First-principles data

Compound & Case & Functional & Remark & Result \\
\hline
amorphous SiO2 with 4.1 OH per nm² & C atom (in a molecule with no bond to the surface; bonded to H, 2 C and Ru; C-C 1.43 to 1.52 Å, C-Ru 2.18 Å; one of 4 alike) of intact adsorbed (benzene)(1,3-cyclohexadiene)ruthenium, coverage 0.69 per nm² & PBEsol ΔSCF on r2SCAN+rVV10 geometries & its lab check passed, but had no case like this; one small patch, and a learned potential made the glass; the surface is metastable, as it has a lower form & binding energy E$_{b}$ of the carbon 1s level with respect to the vacuum level of the surface without adsorbates (calibrated to one measured line) 289.47 eV \\
clean (110) surface of molybdenum & C atom (in C8H10O2Ru; bonded to 2 H, C and Ru; one of 2 alike) of the adsorbed product of the step Ru(dmbd)(CO)3 → Ru(dmbd)(CO)2* + CO* (dmbd = 2,3-dimethylbutadiene), coverage 0.89 per nm² & r2SCAN ΔSCF on r2SCAN+rVV10 geometries & its lab check passed, but had no case like this; the product may have lower forms & C 1s binding energy (referenced to the Fermi level, calibrated to one measured line) 283.58 eV \\